Computed values

Gd4BiSbO4 (space group Pmmn), 2 + 2 superlattice by GGA-PBEsol -> mean Sb–neighbor distance (20 nearest neighbors) 3.717 Å